Task: estimate the HSE06-D3(BJ)//r2SCAN+rVV10 with a ωB97M-V cluster correction result for the etch step (*O)3SiBr + HF(g) + H2O(g) → (*O)2SiBrF + *OH + H2O(g) (HF breaking the Si-O back bond, with H2O as the proton's relay) on (101)-oriented α-cristobalite SiO2 with 4.9 single surface silanol groups per square nanometer (1.63 nm² cell) (remark: r2SCAN+rVV10 missed its lab check on barriers; a better way to the gas may need less).
Answer: overall barrier (largest rise from any state to a later one, desorption included) 1.95 eV